DFT results

With CCSD(T)//ωB97X-D3(BJ), we obtain for the dissociative attachment process e + SnF₂(NH₂) → F⁻ + SnF(NH₂) in the gas phase (remark: not checked against measurements) a thermochemical threshold energy at 0 K of -0.44 eV.
Calculations on a surface Mo atom (bonded to H and 10 Mo, and to B of the adsorbate; 0.1 Å above the adsorbate-free surface's top heavy atom; one of 3 alike) beside reacted B2H6 (split into B2H5 (on Mo) and H (on Mo)) on bare Mo(110) (coverage 0.89 per nm²) with r2SCAN on r2SCAN+rVV10 geometries (remark: other products may be lower) yield a Bader charge of Mo (ground state) of 0.19 e, a Bader charge of Mo (with the core hole, counting its charge) of -0.26 e and a range of the initial-state Mo 3d5/2 shifts over the like atoms (highest less lowest) of 0.21 eV.